Task: estimate the DFT (LDA) result for Tl₂SeCl₄Br₂ (space group I4/mmm) (remark: doubtful).
Answer: m_h* (harmonic average over directions) 1.264 m0

Q: What does PBEsol+D3(BJ) give for SnSiO4 (space group R3m) (remark: doubtful)?
A: The m_h* (harmonic average over directions) is 2.761 m0.

Task: estimate the DFT-PBEsol result for Cs₃Au₂Cl₃IBr (space group I4̄m2).
Answer: m_h* (harmonic average over directions) 0.724 m0

Task: estimate the r2SCAN-L result for CsRb2ReO4 (space group I-4).
Answer: m_h* (harmonic average over directions) 3.931 m0

Task: estimate the DFT (r2SCAN) result for Ag₂ZnSiS₄ (space group Pc) (under uniaxial strain of +3% in the [010] direction).
Answer: m_h* (harmonic average over directions) 0.915 m0, energy difference ΔE with respect to the unstrained lattice 3.179 meV per atom and uniaxial normal stress (compression negative) 1.712 GPa

Q: What does DFT-PBEsol give for Li₆Pb₄TaNbN₈ (space group C2)?
A: The m_h* (harmonic average over directions) is 0.873 m0 and the median optical transition energy is 4.457 eV.

Task: estimate the r2SCAN+D3(BJ) result for C6H8Cl6Cu2N4 (space group P-1) (remark: not the ground state; doubtful).
Answer: m_h* (harmonic average over directions) 1.563 m0

Q: What does OFR2 give for LiBi₄Ta₃O₁₄ (lithium bismuth tantalum oxide) (space group C2/c)?
A: The m_h* (harmonic average over directions) is 1.326 m0.

Task: estimate the DFT-PBEsol result for Na₂TlSbO₄ (space group I4̄2m).
Answer: m_h* (harmonic average over directions) 1.661 m0

Q: What does DFT (r2SCAN) give for K₂SnF₆ (potassium hexafluorostannate) (space group Fm3̄m) (remark: doubtful)?
A: The m_h* (harmonic average over directions) is 3.994 m0.

Task: estimate the rVV10 result for C₈H₆I₄ (space group P1̄).
Answer: m_h* (harmonic average over directions) 1.103 m0

Q: What does PBEsol+SOC give for NaPbRhH₆ (sodium lead rhodium hydride) (space group F4̄3m)?
A: The m_h* (harmonic average over directions) is 0.995 m0.

Task: estimate the DFT-PBEsol result for Cd₃MgS₂Te₂ (space group Pmm2) (+0.8% (100) biaxial strain).
Answer: m_h* (harmonic average over directions) 0.261 m0, energy difference ΔE with respect to the unstrained lattice 0.720 meV per atom and average in-plane stress (σ_xx + σ_yy)/2 (tensile > 0) 0.590 GPa

Task: estimate the DFT (r2SCAN) result for Li₂Ba₂AsBi (space group Amm2).
Answer: m_h* (harmonic average over directions) 0.269 m0 and energy relative to the P6̄m2 ordering -0.680 meV per atom

Q: What does WC give for Cs₂CuRhF₆ (cesium copper rhodium fluoride) (space group Fm3̄m)?
A: The m_h* (harmonic average over directions) is 1.157 m0.

Q: What does AM05 give for C₃₈H₄₀Cl₆N₆O₂S₂ (space group P1̄)?
A: The m_h* (harmonic average over directions) is 1.007 m0.

Task: estimate the DFT (r2SCAN) result for MgZn6Te7 (space group R3m) (+0.75% biaxial strain in the (11-20) plane).
Answer: m_h* (harmonic average over directions) 0.285 m0, energy difference ΔE with respect to the unstrained lattice 0.835 meV per atom and average in-plane stress (σ_xx + σ_yy)/2 (tensile > 0) 0.693 GPa

Q: What does SCAN give for KYIn₂Cl₆ (potassium yttrium indium chloride) (space group R3) (+1.5% shear, axes [11̄00] and [0001]) (remark: doubtful)?
A: The m_h* (harmonic average over directions) is 4.054 m0.

Task: estimate the WC result for B2 calcium selenide.
Answer: m_h* (harmonic average over directions) 0.292 m0

Q: What does r2SCAN+D3(BJ) give for Sb₄SSe₃Te₂ (space group R3m) (-1% (0001) biaxial strain)?
A: The m_h* (harmonic average over directions) is 0.576 m0, the energy difference ΔE with respect to the unstrained lattice is 1.705 meV per atom and the average in-plane stress (σ_xx + σ_yy)/2 (tensile > 0) is -0.952 GPa.

Task: estimate the DFT (r2SCAN) result for Mg₄SSe₃ (space group Amm2) (ε_biax = +3.6% in the (001) plane, all other strains zero).
Answer: m_h* (harmonic average over directions) 0.686 m0, energy difference ΔE with respect to the unstrained lattice 21.15 meV per atom and average in-plane stress (σ_xx + σ_yy)/2 (tensile > 0) 3.515 GPa

Task: estimate the EV93 result for PbAl2O4 (space group P21/m).
Answer: m_h* (harmonic average over directions) 0.919 m0

Task: estimate the DFT (LDA) result for C4H6Cl10Si4 (space group P-1) (at 2 GPa).
Answer: m_h* (harmonic average over directions) 1.670 m0

Q: What does DFT (r2SCAN) give for 27R-silicon carbide?
A: The m_h* (harmonic average over directions) is 0.600 m0.
Experiment gives SiC (6H, P63mc) a hole mass of 1 m_e (p-type, Hall measurements).